Calculated properties

amorphous SiO$_{2}$ with 4.1 OH per 100 Å² of surface, reaction [CHO2]* + Mo(CO)6 → [CHO2]Mo(CO)5* + CO at a full inhibitor layer of HCOOH (bound by HCOOH + OH* → CHO2* + H2O; 4.1 per nm²), 10 Pa gas pressure, 1.45 nm² cell
functional: transition-state theory on rev-vdW-DF2//r²SCAN+rVV10
remark: not checked against measurements; from a constrained structure, not a true saddle; one patch of a glass that a learned potential made; the slab has a lower form; with estimated vibrations
Arrhenius activation energy of the reaction from the adsorbed state (250 °C): 1.36 eV
log10 of the rate constant of the reaction from the adsorbed state in s⁻¹ (250 °C): -0.3
log10 of the reverse rate constant in s⁻¹ (250 °C): 7.5
log10 of the reaction probability per collision (250 °C): -13.6

C/graphene (single atom, free-standing sheet, C₆-ring vacancy with its 6 edge atoms replaced by N)
functional: HSE06-D3(BJ) on r²SCAN+rVV10 geometries
remark: barely checked against measurements
binding energy (at its deepest site, against the free atom, positive if bound): 4.03 eV

gaseous BH(NH2), name: amidohydridoboron
functional: ωB97X-D3(BJ)
B-H distance (center to ligand): 1.197 Å
B-N distance: 1.380 Å
H-B-N angle: 125 degrees

Ge(111):Cl with one Cl per top Ge, etch step (*Ge)2GeCl2 + HCl(g) → (*Ge)GeCl3 + *GeH (HCl breaking the Ge-Ge back bond; once the site has reacted with 1 HCl), A = 1.25 nm² per surface cell
functional: rev-vdW-DF2//r²SCAN+rVV10
remark: r2SCAN+rVV10 missed its lab check on barriers; a barrierless path may exist; a higher saddle may lie on the way; includes the strain of a crowded layer; other bonds change too; the product isn't quite the equation's; the saddle covers only a later part of the step; the saddle covers only part of the step
reverse barrier: 0.93 eV